Simulation summary

formula & symmetry & method & result \\
\hline
Cs2AgInAt6 & Fm-3m & r2SCAN+rVV10 & ε′(633 nm) 4.1; imaginary part of the dielectric function at 633 nm 2.4 \\
Gd6FeCl10 & P-1 & r2SCAN+rVV10 & chlorine 3p occupation number per atom 5.4; band center ε_3p − E_VBM of occupied Cl states -5.69 eV \\